1. a-InGaZnO₄ model prepared by cooling at 3 K/ps, O atom (bonded to 2 In and 1 Ga; to 1 In and 1 Ga without the defect; 3.40 Å from the defect) at an O vacancy holding one H (charge -1; as H on metal; the missing O was bonded to 2 In, 1 Ga and 1 Zn; nearest metals Zn at 1.7 Å, Ga at 1.7 Å, In at 2.0 Å, In at 2.3 Å and Zn at 3.2 Å): LAK on r²SCAN geometries (remark: such values missed their lab check; a learned potential made the glass; it may ionize in a larger cell; metals trap two of the electrons, and in HSE06 such forms are almost never as stable as charge +1) quadrupole coupling C_Q of ¹⁷O 4.30 MHz
2. the reactant complex of the gas-phase oxidative addition CuCl + CH3CH2I → Cu(C2H5)ClI, singlet: ωB97M-V//ωB97X-D3(BJ) (remark: not checked against measurements) enthalpy at 298 K relative to the separated reactants -113.5 kJ/mol
3. gas-phase reaction SiCl3(OiPr) → SiCl3 + OiPr: a collision-limit estimate on CCSD(T)//PBE0-D3(BJ) (remark: not checked against measurements) log10 of an upper bound on the high-pressure rate constant in s⁻¹ (200 °C) -36.1, log10 of an upper bound on the high-pressure rate constant in s⁻¹ (300 °C) -26.3, log10 of an upper bound on the high-pressure rate constant in s⁻¹ (400 °C) -19.4
4. dissociation of adsorbed Ta(NH₃)Br to adsorbed TaBr and NH₃ on N-terminated ε-TaN(101̄1): rev-vdW-DF2 (remark: this method missed its lab check; the barrier may be too low, as DFT didn't follow the whole path; the saddle is mainly another motion than the bond's breaking) activation barrier from the adsorbed reactant 0.33 eV